Calculated properties

[DFT-r2SCAN] Ag5ZnGa (No. 123): optical reflectivity R at 450 nm = 81 %, optical reflectivity R at 550 nm = 89 %, optical reflectivity R at 633 nm = 89 %, optical reflectivity R at 650 nm = 89 %
[DFT-r2SCAN] RbSrBO3 (P63/mmc): ab-plane hole mass = 1.7 m0, hole effective mass along the c axis = 12 m0
[DFT-r2SCAN] MgIn2Ga3 (C2/c): EFG Vzz (Mg) = 0.84 ×10²¹ V/m², magnesium electric field gradient (EFG) asymmetry parameter = 0.13, Mg quadrupolar coupling constant CQ (absolute value) = 4.03 MHz, max. NQR freq. (Mg) = 1.21 MHz, EFG Vzz (In) = -3.72 ×10²¹ V/m², indium electric field gradient (EFG) asymmetry parameter = 0.51
[DFT-r2SCAN] SrMgBe2F8 (No. 12): average Bader volume of Sr = 17.4 Å3, average Bader volume of Mg = 4.5 Å3, average Bader volume of Be = 1.3 Å3, average Bader volume of F = 15.3 Å3